Simulation summary

Compound, Symmetry, Method, Remark, Result
AgC4N3, Ima2, r²SCAN+rVV10, -, stiffness coefficient c44 9.5 GPa; stiffness coefficient c55 0.7 GPa; stiffness coefficient c66 4.9 GPa
Co₂NiGaN, P4/mmm, DFT-r2SCAN, -, ΔEf -0.09 eV/atom
Ca₄AmN₅, I4/m, DFT-r2SCAN, -, calculated band gap Eg of the nonmetallic spin channel 2.36 eV
LiSr3BiO6, C2/c, DFT-r2SCAN, -, volume 14.8 Å^3/atom
NbVCrRu, P4mm, DFT-r2SCAN, -, stiffness coefficient c11 337 GPa; stiffness coefficient c12 76.7 GPa; stiffness coefficient c13 90.8 GPa; stiffness coefficient c33 375 GPa; stiffness coefficient c44 65.4 GPa; stiffness coefficient c66 74.4 GPa
CaScAu₂Ga₂, P3̄m1, DFT-r2SCAN, -, 400–700 nm absorption cross section per volume of a sphere in water in the small-particle limit 16 μm²/μm³; 700–1350 nm absorption cross section per volume of a sphere in water in the small-particle limit 7.6 μm²/μm³
SrTcMnP₂, I4̄m2, DFT-r2SCAN, -, wavelength of the dip in reflectivity 400 nm; reflectance R(λ_dip) 34 %
CsBa2Fe2F11, I4/mmm, r²SCAN+U, -, splitting between the lowest CB and the next like-spin CB 0.00 eV; effective mass of a hole (m*h) 10 mₑ; hole density-of-states effective mass 9.7 mₑ; Nv at 300 K 7.6e+20 per cm³; E(VB) − E(VB−1) in the spin channel of the valence-band maximum 0.25 eV
ScHfCu₂Ge₂, P3m1, DFT-r2SCAN, "metallic, and in good metals electrons carry most of the heat", B/G 1.63; longitudinal speed of sound 5.17 km s⁻¹; S-wave velocity VS 3.01 km s⁻¹; vm 3.33 km s⁻¹; T_Debye 394 K; minimum lattice thermal conductivity 0.98 W/(m K)
Sr₂AgGa, P2₁/m, DFT-r2SCAN, -, mean Sr Bader volume 23.7 Å^3; mean Ag Bader volume 38.2 Å^3; mean Ga Bader volume 40.5 Å^3
Rb₂LiNiCl₆, P3̄m1, r²SCAN+U+rVV10, -, mean Rb Bader volume 26.6 Å^3; mean Li Bader volume 3.3 Å^3; mean Ni Bader volume 9.3 Å^3; mean Cl Bader volume 28.5 Å^3
BaCuAg, I-4m2, DFT-r2SCAN, -, per-atom electron population of the occupied Ba(5p) states 6.0; EF-referenced center of mass of the occupied Ba 5p partial DOS -14.09 eV; per-atom electron population of the occupied Cu(3d) states 9.9; EF-referenced center of mass of the occupied Cu 3d partial DOS -2.70 eV; per-atom electron population of the occupied Ag(4d) states 9.9; EF-referenced center of mass of the occupied Ag 4d partial DOS -5.12 eV
Ba₂CaPt₄Ga₃, P4̄m2, DFT-r2SCAN, -, volume 22.3 Å^3/atom
C11H16N2O3, P-1, r²SCAN + SOC, -, energy separation of the spin-split valence bands 0.00 meV; spin-splitting coefficient αVB 0.00 eV Å; SOC-induced conduction-band spin splitting 0.00 meV; linear spin-splitting coefficient of the conduction band 0.00 eV Å
SrCaNI, R3m, DFT-HSE06, -, calculated band gap 3.12 eV
Na₅Co₃F₁₂, P6̄2m, r²SCAN+U, -, ΔEf -2.65 eV/atom
Ho₇Co₄InGe₁₂, P4/m, DFT-r2SCAN, -, CIE 1976 lightness 77; a* value -1; b* coordinate in CIELAB colour space 3; C*ab 3
HgZn₂Se₃, Cc, r²SCAN+rVV10, -, stiffness coefficient c46 -8.7 GPa
CuAu₂Sn₄, C2/m, DFT-r2SCAN, -, stiffness coefficient c46 9.8 GPa
Rb₂CoPt₂S₄, C2/m, r²SCAN+rVV10, -, binding energy per atom relative to free atoms (SOC included) 4.13 eV/atom
In2AlCrSe6, C2/c, DFT-r2SCAN, -, effective mass of electrons 1.40 mₑ
Ni₂CuGa, Pmmn, DFT-r2SCAN, -, free-carrier plasma frequency 5.86 eV; rms electron group velocity at EF 5.99 ×10⁵ m/s; product of resistivity and mean free path 8.85 ×10⁻¹⁶ Ω m²; min. plasma freq. 5.02 eV; largest principal plasma frequency 6.38 eV; ρ × λ (best axis) 7.16 ×10⁻¹⁶ Ω m²
Sc₄AuGeC, Cmcm, DFT-r2SCAN, -, "optical dielectric constant (real part, 633 nm) 10; imaginary part of the relative permittivity at 633 nm 17"
ordered Mg₀.₅Zn₁.₅Cu, P6₃/mmc, DFT-r2SCAN, -, "ε″ (interband, 3 eV) 10; ε″ (interband, 5 eV) 3.6"